Calculated properties

crystal	symmetry	functional	shear modulus [GPa]	Young's modulus [GPa]
Pd₆HgAl	Fm3̄m, No. 225	DFT-r2SCAN	34	96